ordered K0.25Na1.75O (Imm2, No. 44)
functional: r2SCAN
calculated band gap: 1.5 eV

ordered Ag3PTe3.5S0.5 (Pm, No. 6)
functional: M06-SX
calculated band gap: 0.8 eV

AgScBaSe3 (P21/m, No. 11)
functional: LDA
calculated band gap: 0.6 eV

ordered HfTa0.5Nb0.5CrN3 (C2, No. 5)
functional: HSE06
calculated band gap: 0.0 eV

HgLi2SiSe4 (I-42m, No. 121), (1 0 0) facet, 14.3 Å slab
functional: r2SCAN
calculated band gap: 1.1 eV

Al2CS (I-42d), (110) surface, 5.3 Å film
functional: HISS
calculated band gap: 2.0 eV

stannite HgCu2GeTe4 (I-42m, No. 121), (1 0 0) facet, 9.2 Å slab
functional: HSEsol+SOC
calculated band gap: 0.4 eV

InHBr (C2/m, No. 12)
functional: PBEsol
calculated band gap: 1.8 eV